Computed values

compound & case & theory & Mn-N(amino) bond length [Å] & bond length from Mn to the ligand's alcohol OH [Å] & Mn–OH bond length [Å] & d_min(Mn–OH2) [Å] & longest Mn–O(H2O) bond [Å] \\
\hline
[Mn(C2H7NO)(OH)(H2O)3]⁺(aq) & octahedral, sextet, ligand bound by 1 alcohol OH and 1 amine N, protonated at coordinated alcohol O; ligand, in any protonation state: ethanolamine & B3LYP-D4/C-PCM with no outer waters & 2.270 & 2.313 & 2.013 & 2.284 & 2.308 \\